Formula	Symmetry	Method	Result
Ca4ZnCoSi4O14	P-4	r²SCAN+U	electron mass (in the ab plane) 0.47 m_e; electron mass (along c) 0.55 m_e
FrK2Br3	P-3m1	r²SCAN+rVV10	electron mass (in the ab plane) 0.38 m_e; electron mass (along c) 0.45 m_e
LiCdScCl6	P-31c	r²SCAN	electron mass (in the ab plane) 5.1 m_e
CsGdMnTe3	Cmcm	r²SCAN+rVV10	electron mass (along c) 2.3 m_e; electron mass (along a) 2.6 m_e; electron mass (along b) 22 m_e
CaGdAl3O7	P21	r²SCAN	electron mass (along a) 18 m_e; electron mass (along b) 28 m_e
CoFeAlO4	P4122	r²SCAN+U	electron mass (in the ab plane) 25 m_e; electron mass (along c) 5.0 m_e
BaP3NO11	P21/c	r²SCAN	electron mass (along a) 45 m_e
PrHf3F15	R3m	r²SCAN	electron mass (in the ab plane) 12 m_e; electron mass (along c) 17 m_e
C6H2N14O4	P21/c	r²SCAN+rVV10	electron mass (at 2° from a) 4.3 m_e; electron mass (along b) 13 m_e; electron mass (at 2° from the normal to the ab plane) 21 m_e
SbSiTe3	R-3	r²SCAN+rVV10	electron mass (in the ab plane) 0.13 m_e; electron mass (along c) 0.40 m_e
6H-cadmium iodide	P3m1	r²SCAN+rVV10	electron mass (in the ab plane) 0.46 m_e; electron mass (along c) 1.0 m_e
Ba6Fe25S27	P-4m2	r²SCAN	electron mass (in the ab plane) 5.1 m_e; electron mass (along c) 1.6 m_e
C8H6O4	P21/c	r²SCAN+rVV10	electron mass (at 2° from c) 1.8 m_e; electron mass (at 2° from the normal to the bc plane) 2.9 m_e; electron mass (along b) 3.1 m_e
C15H7FO2	P-1	r²SCAN+rVV10	electron mass (at 15° from [10−1]) 20 m_e; electron mass (at 10° from the normal to the ac plane) 35 m_e
Ag3ZnF8	Cm	r²SCAN	electron mass (along b) 6.4 m_e; electron mass (at 15° from the normal to the ab plane) 10 m_e; electron mass (at 15° from a) 39 m_e
AlCrSbO6	P42nm	r²SCAN+U	electron mass (in the ab plane) 4.1 m_e
gadolinium oxyorthosilicate (Gd2SiO5)	P21/c	r²SCAN	electron mass (along c) 23 m_e
KPH4	Cmcm	r²SCAN	electron mass (along a) 0.67 m_e; electron mass (along c) 0.70 m_e; electron mass (along b) 0.91 m_e
Rb2SrCl6	C2/m	r²SCAN+rVV10	electron mass (at 10° from the normal to the ab plane) 38 m_e
Ba3ScAl2O8	C2/m	r²SCAN	electron mass (at 8° from [101]) 1.3 m_e; electron mass (along b) 4.7 m_e; electron mass (at 25° from [10−1]) 9.7 m_e
Li2TlTaS4	I-42m	r²SCAN	electron mass (in the ab plane) 0.96 m_e; electron mass (along c) 1.4 m_e
LaSbTe	Pnma	r²SCAN+rVV10	electron mass (along a) 0.37 m_e; electron mass (along b) 0.62 m_e; electron mass (along c) 0.76 m_e
AgWCl6	P-1	r²SCAN+U+rVV10	electron mass (at 10° from b) 0.70 m_e; electron mass (at 8° from the normal to the bc plane) 1.3 m_e; electron mass (at 21° from the normal to the ab plane) 1.9 m_e
CoSbO2Br	P21/m	r²SCAN+U+rVV10	electron mass (normal to the ab plane) 5.2 m_e; electron mass (along b) 6.7 m_e; electron mass (along a) 14 m_e